Simulation summary

DFT (r2SCAN) gives Ta6NiRu (No. 200) a volume-normalized absorption cross section of a small nanosphere in water (400–700 nm) of 9.4 μm²/μm³ and a volume-normalized absorption cross section of a small nanosphere in water (700–1350 nm) of 2.7 μm²/μm³.